Computed values

Within r²SCAN+rVV10, a surface Si atom (bonded to 3 Ge, and to O of the adsorbate; level with the adsorbate-free surface's top heavy atom) beside reacted acetone (turned into C3H7O (with H from the slab, on Si)) on hydrogen-passivated Si0.5Ge0.5(100)-2×1 surface (one H on each dimer atom) (adsorbed at an areal density of 0.82/nm²) (remark: one random arrangement of the alloy; other products may be lower) is found to have a d_min(Si–Ge) of 2.39 Å, a longest Si–Ge bond of 2.44 Å and a Si–O bond length to the adsorbate of 1.65 Å.